We ran r2SCAN on $\mathrm{Ni_{Fe}}$ in orthorhombic FePt$_2$Cu (Pmmm) (1 in 8) and found that its density of states N(E) averaged over approximately E$_F$ ± 0.4 eV is 0.520 states/eV per atom, its spin polarisation of the electronic states near the Fermi level is 2.85 %, its total magnetization of the cell is 2.821 μ_B and its max. atomic spin moment m$_s$ is 3.527 μ_B.
We ran r2SCAN on $\mathrm{Sn_{Zn}}$ in hexagonal Ti$_4$AuZnC$_2$ (P$\bar{6}$m2) (1 in 4) and found that its length of lattice vector a is 3.066 Å, its c-axis lattice parameter is 13.68 Å, its average of the 12 shortest interatomic distances from the doping site is 2.992 Å and its per-atom volume change ΔV/V$_0$ is 1.140 %.
When a (001) slab of NiAu$_2$ (about 13 Å thick, with Ag for the outermost Au) is calculated with LDA, the magnetic moment per atom is 0.06 μB per atom.
When a neutral O interstitial in SrPd2ZnGa (I-4m2) (25-atom cell, from the pure elements) is calculated with LDA (remark: doubtful: it includes the strain energy of another functional's geometry), the formation energy E$_f$ is -3.21 eV.
We ran PBEsol+SOC on La2CrAl3 (P63/mmc) and found that its calculated energy gap is 0.00 eV.
When $\mathrm{Ti_{Ca}}$ in cubic inverse perovskite Ca$_3$GeO (1 in 24) is calculated with r2SCAN, the length of lattice vector a is 4.684 Å, the average of the 2 shortest interatomic distances from the doping site is 2.224 Å and the per-atom volume change ΔV/V$_0$ is -1.356 %.
When the (001) surface of CaPd2Sb (Pnma) (9.1 Å film) is calculated with r2SCAN, the density of states N(E) averaged over approximately E$_F$ ± 0.2 eV is 0.422 states/eV per atom.
When a (100)-oriented η-uranium trioxide surface (13.0 Å film) is calculated with HLE16, the EA is 7.55 eV.
When a (100)-oriented orthorhombic nickel diselenide surface (12.1 Å film) is calculated with PBEsol, the E$_{surf}$ is 0.83 J m-2.
We ran HSE06 on hexagonal TiPdAl (P6$_3$/mmc) (remark: doubtful: it includes the strain energy of another functional's geometry) and found that its formation energy from the elements is -0.76 eV per atom.
We ran r2SCAN on a (100)-oriented orthorhombic LaZnAl surface (Pnma) (11.5 Å film) and found that its mean NN distance is 2.774 Å, its height difference between the highest and lowest nuclei in the film is 10.49 Å and its min. internuclear distance is 2.618 Å.
We ran r2SCAN on monoclinic MgZn$_3$Si$_4$N$_8$ (C2) and found that its average electron effective mass is 0.38 m0.
We ran HSE06 on neutral $\mathrm{H_{i}}$ in tetragonal GeSi$_2$ (I4$_1$/amd) (30-atom cell) and found that its calculated width of the largest electronic gap close to E$_F$ is 0.843 eV and its calculated HOMO-LUMO gap is 0.000 eV.
When $\mathrm{Sb_{Ge}}$ in orthorhombic Rb$_2$CdGe (Cmcm) (1 in 8) is calculated with r2SCAN (remark: doubtful), the substitutional energy is -0.92 eV.
We ran PBEsol+D3(BJ) on a neutral Ca vacancy in SrCaGa4 (F-43m) (48-atom cell, from the pure elements) (remark: doubtful: it includes the strain energy of another functional's geometry) and found that its formation energy E$_f$ is 2.18 eV.
We ran r2SCAN+D3(BJ) on neutral $\mathrm{O_{i}}$ in hexagonal HfMo$_2$N$_3$ (P6$_3$22) (36-atom cell, from the pure elements) and found that its formation energy E$_f$ is 2.34 eV.
We ran r2SCAN on substitutional Ni on the Ru site (NiRu) in TaMoRu3Pt3 (P-6m2) (1 out of 9) and found that its length of lattice vector a is 5.540 Å, its c-axis lattice parameter is 4.405 Å, its average of the 12 shortest interatomic distances from the doping site is 2.735 Å and its per-atom volume change ΔV/V$_0$ is -0.635 %.
We ran MACE-MPA-0 (machine-learned potential) on $\mathrm{Bi_{Pr}}$ in rhombohedral KPrS$_2$ (R$\bar{3}$m) (1 in 7) and found that its substitutional energy is 4.11 eV.
When monoclinic Nb$_3$WMo$_2$ (Cm) is calculated with PBEsol, the formation energy from the elements is -0.10 eV per atom.
We ran HSE06 on $\mathrm{Ge_{In}}$ (site 1 of 3) in hexagonal Pt$_3$In$_2$ (P6$_3$/mmc) (1 in 16) and found that its density of states N(E) averaged over approximately E$_F$ ± 0.4 eV is 0.170 states/eV per atom.
We ran r2SCANh on monoclinic Mg$_2$Zn$_3$O$_5$ (C2) and found that its atomic volume is 11.7 Å³ per atom.
When $\mathrm{Se_{O}}$ in delafossite copper indium oxide (R$\bar{3}$m) (1 in 14) is calculated with MACE-MPA-0 (machine-learned potential), the substitutional energy is 3.20 eV.
When $\mathrm{Se_{Cl}}$ in monoclinic H$_4$MnO$_2$Cl$_2$ (C2/m) (1 in 8) is calculated with PBEsol (remark: not the ground state), the total magnetization of the cell is 19 μ_B and the max. atomic spin moment m$_s$ is 4.448 μ_B.
We ran r2SCAN+rVV10 on monoclinic W$_4$Te$_7$S (Pm) (remark: doubtful: it includes the strain energy of another functional's geometry) and found that its formation energy referenced to the Pmn21 phases of WTe$_2$ and WS$_2$ is 37.66 meV per atom.
We ran HSEsol on a (110)-oriented monoclinic HgPb$_2$Br$_4$ surface (C2/m) (12.7 Å film) and found that its calculated smallest valence-to-conduction band gap at the same k-point is 2.503 eV.
When a 2D form of monoclinic W$_2$Mo$_3$S$_4$Se$_6$ (Cm) (2 layers) is calculated with rVV10 (remark: doubtful), the EA is 4.13 eV.
When a (110)-oriented cubic WRu$_2$Zn surface (Fm$\bar{3}$m) (6.4 Å film) is calculated with HSE06, the calculated energy gap is 0.00 eV.
When $\mathrm{P_{Se}}$ (site 5 of 5) in trigonal Ga$_5$Al$_3$Te$_3$Se$_5$ (P3m1) (1 in 15) is calculated with LDA (remark: doubtful: it includes the strain energy of another functional's geometry), the substitutional energy is 1.29 eV.
We ran PBEsol on a (001) film of Ni4Au2Sn7 (about 8 Å thick (on the ordered crystal's own axes), with In for the outermost Sn) and found that its work function Φ is 4.55 eV.
When a (110)-oriented tetragonal NbRh$_8$ surface (I4/mmm) (11.4 Å film) is calculated with SevenNet-l3i5 (machine-learned potential), the E$_{surf}$ is 1.81 J m-2.
We ran BLYP on Na substituting for Pb (site 2 of 2) in Pb4Sn3Se7 (C2/m) (1 in 12) and found that its calculated width of the largest electronic gap close to E$_F$ is 0.339 eV and its calculated HOMO-LUMO gap is 0.000 eV.
When hexagonal Y$_3$Rh$_2$Au$_3$ (P$\bar{6}$2m) is calculated with HLE17, the density of states N(E) averaged over approximately E$_F$ ± 0.4 eV is 0.485 states/eV per atom.